crystal; case; theory; remark; result
the gas-phase dissociation SbF3 → SbF2 + F; -; ωB97M-V//ωB97X-D3(BJ); not checked against measurements; energy required to break the bond at T = 0 K 4.93 eV
H-covered Ge(001)-2×1; "reaction Si2H6(g) + H* → SiH3* + SiH4(g) (exchange with a surface group; the two bonds swap partners) at a surface Ge atom, 2.56 nm² cell"; r2SCAN+rVV10; -; "d(Si–Ge) at the TS (bond formed) 3.02 Å; d(Si–H) at the TS (bond formed) 1.76 Å; TS bond length of the Si–Si bond that is cleaved 2.72 Å; d(Ge–H) at the TS (bond cleaved) 2.27 Å; lower bound on the imaginary vibrational wavenumber of the transition state 776 1/cm"
substitutional chlorine impurity (Cl_O) in an amorphous oxide of In and Ga in the atomic ratio 2:1; O position with first-shell Ga at 1.85, 1.87 Å and In at 2.30 Å in the undefected host, E_F at the CB minimum, (1/2)Cl2 and (1/2)O2 as energy references; HISS; "a learned potential made the glass; not checked against measurements; one site in one model; may include the glass's own relaxation"; defect formation energy, q = +1 1.69 eV
Si in place of one Mo atom 5.2 Å below the Mo(111) surface; -; rev-vdW-DF2; this method missed its lab check on pure metals; substitution energy E_sub (Si on the Mo site, elemental solid reference states) -0.09 eV
aqueous [HfCl(H2O)7]³⁺; dodecahedral, singlet; B3LYP-D4/C-PCM with 12 explicit outer waters; -; "mean distance from hafnium to the coordinated chlorine atoms 2.554 Å; average Hf–O distance to the coordinated water molecules 2.241 Å; number of hydrogen bonds accepted from the solute by outer-shell water molecules 12; number of hydrogen bonds accepted from outer-sphere water molecules 1"
F in place of one Si atom in the top plane of the Si/Ti-terminated C54-TiSi2(131) surface; a < b < c setting, F relaxes off-site; rev-vdW-DF2; this method missed its lab check on pure metals; "F_Si defect formation energy with chemical potentials fixed by gas-phase HF minus ½ H2 for F and the elemental solid for Si -1.54 eV; energy change on moving the impurity to this site from an equivalent site 4.6 Å below the surface -3.44 eV"
amorphous InGaZnO_x (In/Ga/Zn molar ratio 5/1/6); O atom (bonded to 3 In and 1 Zn at 2.08 to 2.27 Å), no defects, quench #3; r2SCAN with semicore states; "such values missed their lab check; a learned potential made the glass"; ¹⁷O quadrupole coupling constant (C_Q) 2.00 MHz
gas-phase dissociative electron attachment e⁻ + RhCp(CO)(CNMe) → RhCp(CO) + CNMe⁻ (as loosely held pieces); CNMe: methyl isocyanide; B2GP-PLYP-D3(BJ)//ωB97X-D3(BJ); "not checked against measurements; a ground state's spin is unsure"; minimum energy thermochemically required for the reaction at 0 K 2.75 eV